DFT results

a free-standing (010) slab of monoclinic (P21/c) HfO2 with 6 cation layers (26 Å² surface cell, 2 O swapped for NH on each of the top and bottom faces) was studied in r²SCAN+rVV10 (remark: not checked against measurements; sensitive to the arrangement of H; the k-mesh can miss a band edge), where its bulk-referenced electron affinity (average of the two surfaces) equals 1.24 eV.

a free-standing (111) film of 2 cation layers cut from non-polar orthorhombic (Pbcn) ZrO2 (indexed on a 5.0 × 5.6 × 5.2 Å cell, bare) was studied in one-shot HSE06 on r²SCAN+rVV10 orbitals and geometries (remark: not checked against measurements; the Pbcn crystal isn't quite a minimum; it may have no barrier to the lower form; only metastable; the k-mesh can miss a band edge), where its bulk-referenced electron affinity (average of the two surfaces) equals 1.65 eV.

a free-standing (100) film of 8 cation layers cut from polar orthorhombic (Pca21) Hf0.5Zr0.5O2 (polar axis c, Hf and Zr in alternate planes, with 2 × (O replaced by 2 F) on each face per 26 Å² cell) was studied in one-shot HSE06 on r²SCAN+rVV10 orbitals and geometries (remark: not checked against measurements; the k-mesh can miss a band edge), where its electron affinity (EA) based on the bulk conduction band edge, on the face with positive polarisation charge equals 4.36 eV and its electron affinity of the P− face measured from the bulk E_C equals 4.55 eV.